Crystal	Symmetry	System	Method	Remark	Result	experiment
intermetallic Ba2ZnSn	No. 11	(0 1 0) slab, 7.2 Å slab	HISS	doubtful: the gap is so narrow that the bands may be crossed or inverted	calculated smallest direct gap 0.153 eV	-
KSrNb2O6 (potassium strontium niobium oxide)	No. 65	S_O center (site 2 of 2), sublattice concentration 1/18	PBEsol+DMFT	-	maximum long-time d-shell magnetic moment in the paramagnetic phase 0.145 μB; largest instantaneous d-shell magnetic moment 1.484 μB	-
Cd3S2Te	No. 186	Cd_Te⁰ center, relative to the pure elements, supercell of 48 atoms	DFT-PBEsol	-	formation enthalpy 2.53 eV	-
ZrFe3B2 (zirconium iron boride)	No. 191	-	MS-B86bl	-	total magnetic moment per atom 0.43 μ_B/atom	-
intermetallic RuRhCoAl3	No. 156	-	DFT (r2SCAN)	-	density of electronic states g(E) within roughly 0.4 eV on either side of the Fermi level 0.247 states/eV per atom	-
Pd3Pt2NiGe3 (palladium platinum nickel germanide)	No. 6	-	HISS	-	density of electronic states g(E) within roughly 0.4 eV on either side of the Fermi level 0.174 states/eV per atom	-
SrTeO4	-	(100)-oriented film, thickness t ≈ 8 Å	HISS	-	calculated band gap Eg 3.79 eV	-
SrAg2SeTe	No. 156	(11-20) slab, 4.5 Å slab	DFT (r2SCAN)	-	valence band maximum below the vacuum level 4.74 eV	-
ordered ZnSn0.5Si0.5As2	No. 121	(1 0 0) slab, 14.2 Å slab	HISS	-	valence band maximum below the vacuum level 5.73 eV	-
In6AlP4As3	No. 8	Vac_In⁰ center (site 5 of 6), relative to the pure elements, supercell of 42 atoms	DFT (r2SCAN)	-	formation enthalpy 3.75 eV	-
KRhF6 (potassium rhodium fluoride)	No. 148	(11-20) slab, 3.7 Å slab	DFT (r2SCAN)	-	calculated band gap Eg 0.34 eV	-
Sc6AsS5	No. 12	-	HISS	-	calculated band gap Eg 0.00 eV	-
intermetallic Li2CuSn2	-	(001)-oriented film, ≈10 Å thick, Li → In substitution at the outermost Li sites	HISS	doubtful	density of electronic states g(E) within roughly 0.2 eV on either side of the Fermi level 0.367 states/eV per atom	-
RbLi2F3 (rubidium lithium fluoride)	No. 139	(1 0 0) slab, 5.8 Å slab	DFT (r2SCAN)	-	surface energy 0.49 J m⁻²	-
intermetallic Mg4La3Sc	No. 123	Vac_Mg⁰ center (9-fold site), supercell size: 32 atoms	DFT (r2SCAN)	-	mean radial shift ⟨Δr⟩ of the defect's first neighbours (negative if inward) -0.110 angstrom; maximum host-atom displacement Δr_max 0.251 angstrom	-
Cr4AgZnS8 (chromium silver zinc sulfide)	No. 119	Cr_S⁰ center (next to 3 Cr and 1 Zn), supercell size: 28 atoms	DFT-PBEsol	-	mean radial shift ⟨Δr⟩ of the defect's first neighbours (negative if inward) 0.391 angstrom; maximum host-atom displacement Δr_max 1.344 angstrom	-
Hf6PdAs2 (hafnium palladium arsenide)	No. 157	Vac_As⁰ center, relative to the pure elements, supercell of 27 atoms	PET-MAD-S 1.6 (machine-learned potential)	-	formation enthalpy 4.46 eV	-
CaBi2ZrO6 (calcium bismuth zirconium oxide)	No. 146	Vac_O⁰ center (4-fold site), supercell size: 30 atoms	DFT (r2SCAN)	-	calculated width of the largest electronic gap close to EF 1.484 eV; calculated HOMO-LUMO gap 1.484 eV	-
VCrFeSi (vanadium chromium iron silicide)	No. 216	-	rMS-RPBEl	-	total magnetic moment per atom 0.25 μ_B/atom	-
K2Pd3Te4 (potassium palladium telluride)	No. 69	-	hybrid DFT (HSE06)	-	volume 31.1 Å³/atom	-
Mn2Ga2Ge (manganese gallium germanide)	No. 164	(10-10) slab, 10.6 Å slab	hybrid DFT (HSE06)	-	density of electronic states g(E) within roughly 0.2 eV on either side of the Fermi level 0.312 states/eV per atom; spin polarization near EF -8.51 %; maximum local spin moment 3.933 μB	-
HfO2	Pmn21	(100) surface, 8.5 Å film	hybrid DFT (HSE06)	-	calculated smallest direct gap 4.458 eV	bulk HfO2 (phase not stated): smallest direct gap 5.9 eV
V4Cr2Mn3	P-3m1	(0001) surface, 14.9 Å film	WC	-	vacuum work function 3.92 eV	-
Zr6FeAs2 (zirconium iron arsenide)	No. 157	Ge_As center, sublattice concentration 1/6	DFT (r2SCAN)	-	substitution energy 0.94 eV	-
YScGe2O7	No. 5	-	DD-RSH-CAM	-	calculated width of the largest electronic gap close to EF 7.865 eV; calculated HOMO-LUMO gap 7.865 eV	-
intermetallic Nb2Rh3Zn	No. 123	-	SevenNet-l3i5 (machine-learned potential)	-	volume 15.5 Å³/atom	-
GaAl3N3Sb	P3m1	sheet, 2 layers	r2SCAN+rVV10	-	average nearest-neighbor distance 2.008 angstrom; thickness between the outermost atoms 24.11 angstrom; mean layer spacing 13.80 angstrom	-
intermetallic Ti2Ni2Al	No. 127	-	PET-OMat-S (machine-learned potential)	-	volume 14.0 Å³/atom	-
La4BiAsPTe	No. 10	-	HSE12s	-	density of electronic states g(E) within roughly 0.4 eV on either side of the Fermi level 0.283 states/eV per atom; formation energy referenced to the P2/m phases of La4BiAs2Te and La4BiP2Te 0.309 meV atom⁻¹	-
intermetallic Ta5W4Ru	-	(110)-oriented film, ≈9 Å thick, Ru → Co substitution at the outermost Ru sites	vdW-DF2	-	density of electronic states g(E) within roughly 0.2 eV on either side of the Fermi level 0.824 states/eV per atom	-
LaNiSiN	No. 129	(1 0 0) slab, 7.6 Å slab	DFT (r2SCAN)	-	density of electronic states g(E) within roughly 0.2 eV on either side of the Fermi level 0.538 states/eV per atom	-
Sc2CF2	P-3m1	sheet, 4 layers	vdW-DF3-opt1	-	electron affinity 4.17 eV	-